ordered CsBr₀.₅Cl₀.₅ (P4/mmm, #123) was studied in DFT (PBE) (remark: doubtful: it includes the strain energy of another functional's geometry), where its excess enthalpy over a mechanical mixture of Pm3̄m CsCl and Pm3̄m CsBr equals 6.568 meV atom⁻¹.